1. monoclinic InPd2Eu2 (C2/c, #15): r²SCAN states at the Fermi level per eV per atom of its element (Eu 5d) 0.43, states at the Fermi level per eV per atom of its element (Eu 4f) 0.56, states at the Fermi level per eV per atom of its element (Pd 4d) 0.17, states at the Fermi level per eV per atom of its element (In 5s) 0.034, states at the Fermi level per eV per atom of its element (In 5p) 0.57
2. orthorhombic AlSr (Cmcm, #63): r²SCAN states at the Fermi level per eV per atom of its element (Sr 4d) 0.56, states at the Fermi level per eV per atom of its element (Al 3p) 0.85
3. La2HfCo (Pnma): r²SCAN states at the Fermi level per eV per atom of its element (La 5d) 0.93, states at the Fermi level per eV per atom of its element (La 4f) 0.11, states at the Fermi level per eV per atom of its element (Hf 5d) 1.18, states at the Fermi level per eV per atom of its element (Co 3d) 0.57
4. BaAg4As3 (P4/mmm): r²SCAN states at the Fermi level per eV per atom of its element (Ba 5d) 0.13, states at the Fermi level per eV per atom of its element (Ag 4d) 0.093, states at the Fermi level per eV per atom of its element (As 4s) 0.020, states at the Fermi level per eV per atom of its element (As 4p) 0.49
5. D019 Ti3In (P63/mmc): r²SCAN states at the Fermi level per eV per atom of its element (Ti 3d) 0.82, states at the Fermi level per eV per atom of its element (In 5s) 0.007, states at the Fermi level per eV per atom of its element (In 5p) 0.11
6. Ti6CoGe2 (P-62m): r²SCAN states at the Fermi level per eV per atom of its element (Ti 3d) 0.82, states at the Fermi level per eV per atom of its element (Co 3d) 0.52, states at the Fermi level per eV per atom of its element (Ge 4s) 0.008, states at the Fermi level per eV per atom of its element (Ge 4p) 0.16
7. tetragonal RuHfSr3O7 (I4mm, #107): r²SCAN states at the Fermi level per eV per atom of its element (Sr 4d) 0.028, states at the Fermi level per eV per atom of its element (Hf 5d) 0.035, states at the Fermi level per eV per atom of its element (Ru 4d) 1.71, states at the Fermi level per eV per atom of its element (O 2p) 0.11
8. orthorhombic ZnAu3Ag4 (Immm, #71): r²SCAN states at the Fermi level per eV per atom of its element (Ag 4d) 0.042, states at the Fermi level per eV per atom of its element (Au 5d) 0.074, states at the Fermi level per eV per atom of its element (Zn 3d) 0.004
9. Sc4PS3 (I4/mmm): r²SCAN states at the Fermi level per eV per atom of its element (Sc 3d) 0.68, states at the Fermi level per eV per atom of its element (P 3p) 0.060, states at the Fermi level per eV per atom of its element (S 3p) 0.053
10. tetragonal Fe2HfSc (P4/mmm, #123): r²SCAN states at the Fermi level per eV per atom of its element (Sc 3d) 0.41, states at the Fermi level per eV per atom of its element (Hf 5d) 0.37, states at the Fermi level per eV per atom of its element (Fe 3d) 0.91
11. tetragonal ZnRh4Nb5 (P4/mmm, #123): r²SCAN states at the Fermi level per eV per atom of its element (Nb 4d) 0.98, states at the Fermi level per eV per atom of its element (Rh 4d) 0.40, states at the Fermi level per eV per atom of its element (Zn 3d) 0.021
12. TiPtIn (P-62m): r²SCAN states at the Fermi level per eV per atom of its element (Ti 3d) 0.36, states at the Fermi level per eV per atom of its element (Pt 5d) 0.14, states at the Fermi level per eV per atom of its element (In 5s) 0.007, states at the Fermi level per eV per atom of its element (In 5p) 0.054
13. C3N (Cmmm): r²SCAN+rVV10 states at the Fermi level per eV per atom of its element (C 2p) 0.005, states at the Fermi level per eV per atom of its element (N 2p) 0.00
14. LaCe3Y2N6 (C2/m): r²SCAN states at the Fermi level per eV per atom of its element (La 5d) 0.30, states at the Fermi level per eV per atom of its element (La 4f) 0.028, states at the Fermi level per eV per atom of its element (Ce 5d) 0.19, states at the Fermi level per eV per atom of its element (Ce 4f) 1.65, states at the Fermi level per eV per atom of its element (Y 4d) 0.21, states at the Fermi level per eV per atom of its element (N 2p) 0.027
15. orthorhombic Ti3MgN (Cmcm, #63): r²SCAN states at the Fermi level per eV per atom of its element (Ti 3d) 0.84, states at the Fermi level per eV per atom of its element (N 2p) 0.035
16. tetragonal GaInIr2Fe2Ti2 (P-4m2, #115): r²SCAN states at the Fermi level per eV per atom of its element (Ti 3d) 0.29, states at the Fermi level per eV per atom of its element (Fe 3d) 0.55, states at the Fermi level per eV per atom of its element (Ir 5d) 0.25, states at the Fermi level per eV per atom of its element (In 5s) 0.014, states at the Fermi level per eV per atom of its element (In 5p) 0.15, states at the Fermi level per eV per atom of its element (Ga 4s) 0.016
17. orthorhombic Cd2Au10Ca5 (Cmce, #64): r²SCAN states at the Fermi level per eV per atom of its element (Ca 3d) 0.22, states at the Fermi level per eV per atom of its element (Au 5d) 0.029, states at the Fermi level per eV per atom of its element (Cd 4d) 0.003
18. cubic Pt4CeCa (F-43m, #216): r²SCAN states at the Fermi level per eV per atom of its element (Ca 3d) 0.22, states at the Fermi level per eV per atom of its element (Ce 5d) 0.72, states at the Fermi level per eV per atom of its element (Ce 4f) 2.02, states at the Fermi level per eV per atom of its element (Pt 5d) 0.49
19. orthorhombic Al2Ba3Ge2 (Immm, #71): r²SCAN states at the Fermi level per eV per atom of its element (Ba 5d) 0.55, states at the Fermi level per eV per atom of its element (Al 3p) 0.25, states at the Fermi level per eV per atom of its element (Ge 4s) 0.007, states at the Fermi level per eV per atom of its element (Ge 4p) 0.14
20. tetragonal AuCoCa2N (P4/mmm, #123): r²SCAN states at the Fermi level per eV per atom of its element (Ca 3d) 0.39, states at the Fermi level per eV per atom of its element (Co 3d) 0.48, states at the Fermi level per eV per atom of its element (Au 5d) 0.033, states at the Fermi level per eV per atom of its element (N 2p) 0.089
21. monoclinic Ga5Zn2Hf (C2/m, #12): r²SCAN states at the Fermi level per eV per atom of its element (Hf 5d) 0.63, states at the Fermi level per eV per atom of its element (Zn 3d) 0.008, states at the Fermi level per eV per atom of its element (Ga 4s) 0.064, states at the Fermi level per eV per atom of its element (Ga 4p) 0.22
22. tetragonal GaRhNi2 (P4/mmm, #123): r²SCAN states at the Fermi level per eV per atom of its element (Ni 3d) 0.75, states at the Fermi level per eV per atom of its element (Rh 4d) 0.73, states at the Fermi level per eV per atom of its element (Ga 4s) 0.13, states at the Fermi level per eV per atom of its element (Ga 4p) 0.13
23. orthorhombic InPd3O6 (Cmmm, #65): r²SCAN states at the Fermi level per eV per atom of its element (Pd 4d) 0.31, states at the Fermi level per eV per atom of its element (In 5s) 0.002, states at the Fermi level per eV per atom of its element (In 5p) 0.050, states at the Fermi level per eV per atom of its element (O 2p) 0.11
24. Ba2CuSb3 (Fmmm): r²SCAN+rVV10 states at the Fermi level per eV per atom of its element (Ba 5d) 0.15, states at the Fermi level per eV per atom of its element (Cu 3d) 0.052, states at the Fermi level per eV per atom of its element (Sb 5s) 0.048, states at the Fermi level per eV per atom of its element (Sb 5p) 0.39